an isolated pair of neutral Zr and Bi atoms, lowest electronic state found, classical scattering by the repulsive part of the potential, Zr striking Bi at rest, by laboratory energy
functional: scalar-relativistic r²SCAN
remark: not checked against measurements
nuclear stopping cross-section S_n(E) at E = 144 eV: 360 eV Å²
nuclear stopping cross-section S_n(E) at E = 431 eV: 680 eV Å²
nuclear stopping cross-section S_n(E) at E = 1437 eV: 1280 eV Å²
nuclear stopping cross-section S_n(E) at E = 4310 eV: 2110 eV Å²

isolated B⁰–Cs⁰ atom pair, lowest-energy electronic solution found, classical scattering integral over the repulsive part of the pair potential, Cs impact on B at rest, energy as E_lab
functional: scalar-relativistic r²SCAN
remark: not checked against measurements; the basis may hold a barely bound electron too tightly
nuclear stopping cross-section S_n(E) at E = 13295 eV: 1370 eV Å²
nuclear stopping cross-section S_n(E) at E = 39884 eV: 1710 eV Å²

isolated He⁰–Rb⁰ atom pair, lowest-energy electronic solution found, classical scattering integral over the repulsive part of the pair potential, Rb impact on He at rest, energy as E_lab
functional: scalar-relativistic r²SCAN
remark: not checked against measurements
nuclear stopping cross-section S_n(E) at E = 2235 eV: 323 eV Å²
nuclear stopping cross-section S_n(E) at E = 6706 eV: 454 eV Å²
nuclear stopping cross-section S_n(E) at E = 22353 eV: 551 eV Å²
nuclear stopping cross-section S_n(E) at E = 67059 eV: 572 eV Å²

isolated C⁰–Cl⁰ atom pair, lowest-energy electronic solution found, classical scattering integral over the repulsive part of the pair potential, Cl impact on C at rest, energy as E_lab
functional: scalar-relativistic r²SCAN
remark: not checked against measurements
nuclear stopping cross-section S_n(E) at E = 395 eV: 300 eV Å²
nuclear stopping cross-section S_n(E) at E = 1185 eV: 474 eV Å²
nuclear stopping cross-section S_n(E) at E = 3951 eV: 632 eV Å²
nuclear stopping cross-section S_n(E) at E = 11854 eV: 721 eV Å²

isolated Li⁰–I⁰ atom pair, lowest-energy electronic solution found, classical scattering integral over the repulsive part of the pair potential, I impact on Li at rest, energy as E_lab
functional: scalar-relativistic r²SCAN
remark: not checked against measurements
nuclear stopping cross-section S_n(E) at E = 1929 eV: 445 eV Å²
nuclear stopping cross-section S_n(E) at E = 5786 eV: 697 eV Å²
nuclear stopping cross-section S_n(E) at E = 19286 eV: 971 eV Å²
nuclear stopping cross-section S_n(E) at E = 57858 eV: 1150 eV Å²

isolated Hf⁰–Pt⁰ atom pair, lowest-energy electronic solution found, classical scattering integral over the repulsive part of the pair potential, Hf impact on Pt at rest, energy as E_lab
functional: scalar-relativistic r²SCAN
remark: not checked against measurements
nuclear stopping cross-section S_n(E) at E = 191 eV: 492 eV Å²
nuclear stopping cross-section S_n(E) at E = 574 eV: 1010 eV Å²
nuclear stopping cross-section S_n(E) at E = 1915 eV: 2060 eV Å²
nuclear stopping cross-section S_n(E) at E = 5745 eV: 3670 eV Å²

an isolated pair of neutral Mn and Bi atoms, lowest electronic state found, classical scattering by the repulsive part of the potential, Bi striking Mn at rest, by laboratory energy
functional: scalar-relativistic r²SCAN
remark: not checked against measurements
nuclear stopping cross-section S_n(E) at E = 480 eV: 784 eV Å²
nuclear stopping cross-section S_n(E) at E = 1441 eV: 1460 eV Å²
nuclear stopping cross-section S_n(E) at E = 4804 eV: 2660 eV Å²
nuclear stopping cross-section S_n(E) at E = 14412 eV: 4350 eV Å²

isolated Ca⁰–Ba⁰ atom pair, lowest-energy electronic solution found, classical scattering integral over the repulsive part of the pair potential, Ca impact on Ba at rest, energy as E_lab
functional: scalar-relativistic r²SCAN
remark: not checked against measurements; the basis may hold a barely bound electron too tightly
nuclear stopping cross-section S_n(E) at E = 1292 eV: 667 eV Å²
nuclear stopping cross-section S_n(E) at E = 3876 eV: 1000 eV Å²